First-principles data

r2SCAN+D3(BJ) predicts that Cu2MoBr6 [R-3] (+1.2% biaxial strain in the (0001) plane) has an average DOS within approximately ±0.2 eV of the Fermi level of 0.591 states/eV per atom, a spin polarization near the Fermi level of 98.76 %, a maximum local spin moment of 1.994 Bohr magnetons, a strain-induced change in total energy of 1.524 meV atom⁻¹ and a ⟨σ∥⟩ (tension positive) of 0.732 GPa.